Bi3NaO4Br2 (Amm2) by HSE06 => theoretical bandgap 3.20 eV